Simulation summary

| Formula | Space group | Method | Remark | Electron effective mass [m₀] |
|---|---|---|---|---|
| Ag2SrGeS4 | I222, #23 | HSE06 | - | 0.25 |
| Pd3Li2O4 | Immm, #71 | r2SCAN | doubtful: two programs disagree under PBEsol | 1.91 |
| RhLiNa2Cl6 | R3, #146 | PBEsol | - | 3.93 |
| ordered K2S0.5Se0.5 | C2/m, #12 | r2SCAN-L | - | 0.31 |
| ordered MgSe0.5S1.5 | Pm, #6 | r2SCAN+D4 | - | 0.30 |
| Zn3STe2 | P63mc | PBEsol | - | 0.11 |
| ScCsS2 | C2/c, #15 | PBEsol | - | 1.43 |
| Bi3Al3Cd2ZnTe3 | Cm, #8 | r2SCAN | - | 0.03 |
| KSeO4 | P-1 | PBEsol | - | 1.35 |
| NaLa5S8 | I-4, #82 | PBEsol | - | 0.66 |
| HgSiF6 | R-3, #148 | r2SCAN | - | 0.68 |
| ordered K3AgI0.5Br1.5 | C2, #5 | r2SCAN+D4 | - | 0.80 |
| AlCd2NaS4 | I-42m, #121 | HSE06 | - | 0.23 |
| Cs2Li3I5 | C2/m | optB88-vdW | - | 0.31 |
| NaBrF4 | I-4, #82 | PBEsol | - | 2.11 |
| Ta2BaS6 | P-31m, #162 | PBEsol | doubtful | 0.51 |
| MgPb2S3 | Immm | AM05 | - | 0.25 |
| LaFrO2 | P63/mmc, #194 | r2SCAN+D3(BJ)-ATM | - | 0.48 |
| Sn2Pb2SeTe3 | R3m | HSE06 | - | 0.13 |
| Ta2CdO6 | C2/m, #12 | PBEsol | - | 0.90 |
| WK2O4 | I-42m, #121 | PBEsol | - | 0.72 |
| Mg2SrP2O8 | R-3, #148 | PBEsol | - | 0.43 |
| CdCa3O4 | Pmmm, #47 | PBEsol | - | 0.34 |
| CuNa4KO2Se | P4/mmm, #123 | LDA | - | 0.59 |
| Al3Ga2TlAs6 | P3m1, #156 | r2SCAN+SOC | - | 0.06 |
| LuSb2O4Cl | P4/mmm, #123 | LDA | - | 0.26 |
| HfCa6Se5S3 | Fmm2, #42 | PBEsol | - | 0.51 |
| ordered PbS0.25Se0.5Te0.25 | Cmmm, #65 | mBJ | doubtful | 0.18 |
| Al4PAs2Sb | R3m | LDA | - | 0.33 |
| ordered CsBr0.75I0.25 | Cmmm, #65 | GAM | - | 0.36 |
| Ca3PBr3 | Pm-3m | r2SCAN | - | 0.43 |
| Be3Hg2ZnS6 | P3m1 | r2SCAN | - | 0.26 |